Simulation summary

At the PBEsol level, YNpH4 in P4/mmm shows a bulk modulus of 87 GPa.
At the r2SCAN+rVV10 level, Ba3Ca3AsP5 in R3 shows a mean electron mass of 0.29 electron masses.